{"formula": "reaction chd* → cyclo[CH2CHCHCHCHCH]* + H* on Ir(111) precovered with 1.9 (Cp) per nm²", "case": "1.61 nm² cell, chd: 1,3-cyclohexadiene", "xc": "harmonic transition-state theory on r2SCAN+rVV10//rev-vdW-DF2", "remark": "the same calculation in rev-vdW-DF2 missed its lab check on clean surfaces' barriers; the layer has a lower arrangement that the search missed; may be too fast, as any rise to the separated fragments isn't counted", "200 °C forward rate constant, log10(k/s⁻¹)": 8.0, "300 °C forward rate constant, log10(k/s⁻¹)": 8.9, "400 °C forward rate constant, log10(k/s⁻¹)": 9.5}
{"formula": "reaction RhCp(CO)2* → Rh(CO)2* + (Cp)* on Rh(211) precovered with 1.7 (Cp) per nm²", "case": "supercell area of 1.78 nm²", "xc": "harmonic transition-state theory on r2SCAN+rVV10//rev-vdW-DF2", "remark": "the same calculation in rev-vdW-DF2 missed its lab check on clean surfaces' barriers; the layer rearranges into a higher form than its reference, and a lower one may exist; an adsorbate's ring lies on the surface, and has nearly left its metal; the search may have missed a lower arrangement of the layer; the slab's lower magnetic state isn't used; may be too fast, as any rise to the separated fragments isn't counted", "200 °C forward rate constant, log10(k/s⁻¹)": 8.3, "300 °C forward rate constant, log10(k/s⁻¹)": 9.3, "400 °C forward rate constant, log10(k/s⁻¹)": 9.9}
{"formula": "Si3H8* → SiH3SiH2SiH2* + H* on Co/Si-terminated CoSi(100) with 1.9 (Cp) per nm² already adsorbed", "case": "supercell area of 1.56 nm²", "xc": "harmonic transition-state theory on rev-vdW-DF2", "remark": "this method missed its lab check on clean surfaces' barriers; an adsorbate has partly split; an adsorbed state may be short-lived; it may split as it lands", "200 °C forward rate constant, log10(k/s⁻¹)": 10.9, "300 °C forward rate constant, log10(k/s⁻¹)": 11.4, "400 °C forward rate constant, log10(k/s⁻¹)": 11.7}
{"formula": "reaction MoO(Cp)* → MoO* + (Cp)* on Mo(321)", "xc": "harmonic transition-state theory on RPBE//rev-vdW-DF2", "remark": "an adsorbate's ring lies on the surface, and has nearly left its metal", "200 °C forward rate constant, log10(k/s⁻¹)": 9.7, "300 °C forward rate constant, log10(k/s⁻¹)": 10.2, "400 °C forward rate constant, log10(k/s⁻¹)": 10.6}
{"formula": "the reaction Ru(chd)(CO)3* + O* → Ru(cyclo[CH2CHCHCHCHCH])(CO)3* + OH* on Ru(10-15)", "case": "chd: 1,3-cyclohexadiene", "xc": "harmonic transition-state theory on RPBE//rev-vdW-DF2", "remark": "the barrier may be far too high, as the path may not begin at the reactant's lowest pose", "common logarithm of the rate constant of the forward reaction in s⁻¹ per site, at 200 °C and unit coverages": -7.8, "common logarithm of the rate constant of the forward reaction in s⁻¹ per site, at 300 °C and unit coverages": -4.3, "common logarithm of the rate constant of the forward reaction in s⁻¹ per site, at 400 °C and unit coverages": -1.9}
{"formula": "HfI4* + H* -> HfI3* + HI* on Hf/N-terminated HfN (100)", "xc": "harmonic transition-state theory on RPBE//rev-vdW-DF2", "remark": "freeing the products takes more than this barrier; a reactant or product has no intact minimum", "common logarithm of the rate constant of the forward reaction in s⁻¹ per site, at 200 °C and unit coverages": -13.7, "common logarithm of the rate constant of the forward reaction in s⁻¹ per site, at 300 °C and unit coverages": -8.9, "common logarithm of the rate constant of the forward reaction in s⁻¹ per site, at 400 °C and unit coverages": -5.5}
{"formula": "reaction Si2H6* → 2 SiH3* on Si-terminated Mo3Si(110) precovered with 5.9 I per nm²", "case": "supercell area of 1.35 nm²", "xc": "harmonic transition-state theory on RPBE//rev-vdW-DF2", "remark": "it may split as it lands; the layer rearranges into a higher form than its reference, and a lower one may exist; the reactant is unbound in this method, so this means little", "200 °C forward rate constant, log10(k/s⁻¹)": -18.9, "300 °C forward rate constant, log10(k/s⁻¹)": -13.8, "400 °C forward rate constant, log10(k/s⁻¹)": -10.2}
{"formula": "the reaction Ni(EtCp)2* + H* → Ni(EtCp)* + EtCpH* on Ni/Si-terminated NiSi(111) precovered with 2.6 H per nm²", "case": "1.54 nm² cell, EtCpH: 1-ethylcyclopentadiene", "xc": "harmonic transition-state theory on r2SCAN+rVV10//rev-vdW-DF2", "remark": "the same calculation in rev-vdW-DF2 missed its lab check on clean surfaces' barriers; the layer rearranges into a higher form than its reference, and a lower one may exist; the barrier may be too low, as DFT didn't follow the whole path; DFT didn't follow the whole path; the saddle is mainly another motion than the bond's breaking; may be too fast, as any rise to the separated fragments isn't counted", "common logarithm of the rate constant of the forward reaction in s⁻¹ per site, at 200 °C and unit coverages": 2.1, "common logarithm of the rate constant of the forward reaction in s⁻¹ per site, at 300 °C and unit coverages": 4.0, "common logarithm of the rate constant of the forward reaction in s⁻¹ per site, at 400 °C and unit coverages": 5.4}
{"formula": "reaction Ti(CH3)2(Cp)* → Ti(CH3)2* + (Cp)* on Si/Ti-terminated C54-TiSi2(131) (axes a < b < c)", "xc": "harmonic transition-state theory on r2SCAN+rVV10//rev-vdW-DF2", "remark": "the same calculation in rev-vdW-DF2 missed its lab check on barriers; a much lower path may exist; DFT didn't follow the whole path", "200 °C forward rate constant, log10(k/s⁻¹)": -0.5, "300 °C forward rate constant, log10(k/s⁻¹)": 2.0, "400 °C forward rate constant, log10(k/s⁻¹)": 3.7, "log10 of the reverse rate coefficient in s⁻¹ per surface site at 300 °C, for unit coverages of the reacting species": -2.8}
{"formula": "Al(CH3)3* dissociation to Al(CH3)2* + CH3* on NiAl(100)-Al", "xc": "harmonic transition-state theory on RPBE//rev-vdW-DF2", "remark": "it probably has a faster way to split; an earlier saddle may be higher", "200 °C forward rate constant, log10(k/s⁻¹)": 13.0, "300 °C forward rate constant, log10(k/s⁻¹)": 12.9, "400 °C forward rate constant, log10(k/s⁻¹)": 12.9, "log10 of the reverse rate coefficient in s⁻¹ per surface site at 300 °C, for unit coverages of the reacting species": 2.9, "log10 of the reactive sticking coefficient at 300 °C": -1.9}
{"formula": "the reaction SiH2Cl2* → SiH2Cl* + Cl* on Si-terminated NbSi2(10-12) precovered with 3.9 N(CH3)2 per nm²", "case": "1.53 nm² cell", "xc": "harmonic transition-state theory on RPBE//rev-vdW-DF2", "remark": "an adsorbed state may be short-lived; it may split as it lands; the barrier may be far too high, as the path may not begin at the reactant's lowest pose; the layer rearranges into a higher form than its reference, and a lower one may exist; getting through the layer probably has a higher barrier; the saddle is mainly another motion than the bond's breaking; further bonds break past the saddle; the reactant is unbound in this method, so this means little", "200 °C forward rate constant, log10(k/s⁻¹)": -0.6, "300 °C forward rate constant, log10(k/s⁻¹)": 1.5, "400 °C forward rate constant, log10(k/s⁻¹)": 3.1}
{"formula": "reaction Al(CH3CH(CH2)CH3)2(CH3O)* → Al(CH3CH(CH2)CH3)(CH3O)* + CH3CH(CH2)CH3* on Al-terminated D023-ZrAl3(110)", "xc": "harmonic transition-state theory on rev-vdW-DF2", "remark": "this method missed its lab check on barriers; no saddle, as the path falls straight to the products", "200 °C forward rate constant, log10(k/s⁻¹)": 13.0, "300 °C forward rate constant, log10(k/s⁻¹)": 13.1, "400 °C forward rate constant, log10(k/s⁻¹)": 13.1, "log10 of the reverse rate coefficient in s⁻¹ per surface site at 300 °C, for unit coverages of the reacting species": 9.7, "log10 of the reactive sticking coefficient at 300 °C": 0.0}